Task: estimate the HISS result for the (100) In$_{2}$AlSb$_{3}$ surface (space group Cmc2$_{1}$) (8.9 Å film).
Answer: D(E) averaged from about 0.2 eV below to about 0.2 eV above E$_{F}$ 0.259 states/eV per atom

Q: What does LDA give for HfPtCuIn (space group F-43m) (remark: doubtful: it includes the strain energy of another functional's geometry)?
A: The formation energy per atom is -0.58 eV per atom.

Q: What does WC give for Cu$_{6}$Se$_{3}$SCl$_{4}$ (space group R3)?
A: The D(E) averaged from about 0.4 eV below to about 0.4 eV above E$_{F}$ is 0.864 states/eV per atom.

Task: estimate the r²SCAN+SOC result for the (100) PdAu$_{4}$Ag$_{3}$ surface (space group I4/mmm) (6.1 Å film).
Answer: work function φ 4.82 eV

Q: What does HSE06 give for manganese at the iridium position (Mn$_{\mathrm{Ir}}$) in Ca$_{5}$Ir$_{3}$O$_{12}$ (space group P$\bar{6}$2m) (1 in 6) (remark: doubtful: the cells may be in different spin or electronic states, so their differences needn't come from the stated change)?
A: The D(E) averaged from about 0.4 eV below to about 0.4 eV above E$_{F}$ is 0.077 states/eV per atom.

Q: What does PBEsol give for Mg$_{3}$YSc$_{3}$ (space group P6$_{3}$/m)?
A: The mean atomic volume is 24.3 Å³ per atom.

Q: What does PBEsol give for Nb$_{5}$CrRuPd (space group Pmm2)?
A: The magnetic moment is 0.15 Bohr magnetons per atom.

Task: estimate the r2SCAN result for Zr$_{6}$PtGe$_{2}$ (space group P31m).
Answer: length of lattice vector a 7.628 Å and c 3.644 Å

Task: estimate the HSEsol result for Ca substituting for Yb in MgYbGa4 (space group P-6m2) (1 in 6) (remark: doubtful).
Answer: D(E) averaged from about 0.4 eV below to about 0.4 eV above E$_{F}$ 0.162 states/eV per atom

Task: estimate the HSE06 result for Rb$_{3}$KC$_{4}$O$_{4}$ (space group Amm2).
Answer: calculated band gap E$_{g}$ 3.39 eV

Task: estimate the r2SCAN result for the (010) CsK$_{2}$Br$_{3}$ surface (space group Immm) (10.3 Å film).
Answer: calculated direct band gap 5.010 eV

Task: estimate the r²SCAN+SOC result for a neutral nitrogen interstitial defect (N$_{\mathrm{i}}$) in Sc$_{3}$Zn$_{2}$Ga (space group P$\bar{3}$m1) (36-atom cell).
Answer: D(E) averaged from about 0.4 eV below to about 0.4 eV above E$_{F}$ 0.600 states/eV per atom

Task: estimate the PBEsol result for vanadium at the titanium position (site 1 of 3) in Ti$_{5}$Mo$_{2}$C$_{7}$ (space group R$\bar{3}$m) (6.67% V).
Answer: D(E) averaged from about 0.4 eV below to about 0.4 eV above E$_{F}$ 0.286 states/eV per atom

Task: estimate the GAM result for the (010) Sc$_{4}$HfN$_{5}$ surface (space group Immm) (4.5 Å film).
Answer: D(E) averaged from about 0.2 eV below to about 0.2 eV above E$_{F}$ 0.357 states/eV per atom

Task: estimate the PBEsol result for the (100) Mn$_{2}$CrCGe surface (space group I4/mcm) (10.4 Å film).
Answer: magnetic moment 0.84 Bohr magnetons per atom

Task: estimate the LDA result for the (100) Ca$_{4}$Sb$_{2}$N surface (space group I4/mmm) (11.8 Å film).
Answer: work function φ 3.90 eV

Task: estimate the HSE12s result for the (100) surface of Ba2In3Bi2 (space group C2/m) (17.3 Å film).
Answer: work function φ 3.48 eV

Q: What does TM give for a neutral calcium vacancy defect (v$_{\mathrm{Ca}}$) (9-fold site) in Ca$_{8}$Bi$_{5}$S (space group I$\bar{4}$) (28-atom cell)?
A: The D(E) averaged from about 0.4 eV below to about 0.4 eV above E$_{F}$ is 0.116 states/eV per atom.

Q: What does HISS give for Ba$_{2}$MnAs$_{2}$O$_{8}$ (space group P$\bar{1}$)?
A: The calculated largest gap near E$_{F}$ is 4.689 eV, the calculated energy gap between occupied and unoccupied states is 4.689 eV and the largest single-site spin moment (m$_{max}$) is 4.390 Bohr magnetons.

Q: What does HSE06 give for a neutral strontium vacancy defect (v$_{\mathrm{Sr}}$) (3-fold site) in Sr$_{8}$PtBi$_{5}$ (space group I$\bar{4}$) (28-atom cell)?
A: The D(E) averaged from about 0.4 eV below to about 0.4 eV above E$_{F}$ is 0.147 states/eV per atom.

Task: estimate the r²SCAN+SOC result for the (110) surface of BaGeP2 (space group I-42d) (5.1 Å film).
Answer: IP 4.27 eV

Q: What does PBEsol give for MgCd$_{3}$Se$_{2}$Te$_{2}$ (space group Cmm2)?
A: The calculated largest gap near E$_{F}$ is 0.815 eV and the calculated energy gap between occupied and unoccupied states is 0.815 eV.

Q: What does HSE06 give for Ti2CPb (space group C2/m)?
A: The D(E) averaged from about 0.4 eV below to about 0.4 eV above E$_{F}$ is 0.468 states/eV per atom, the Voigt–Reuss–Hill shear modulus is 56.25 GPa, the isotropic Young's modulus in the Voigt–Reuss–Hill (VRH) scheme is 147.1 GPa, the ν$_{VRH}$ is 0.308, the longitudinal sound speed in the polycrystalline material is 4.901 km/s and the speed of sound (shear waves, polycrystal) is 2.584 km/s.

Task: estimate the optB86b-vdW result for germanium at the aluminum position (Ge$_{\mathrm{Al}}$) (site 2 of 2) in AgCu$_{15}$Al$_{4}$ (space group P4/mmm) (25% Ge).
Answer: D(E) averaged from about 0.4 eV below to about 0.4 eV above E$_{F}$ 0.293 states/eV per atom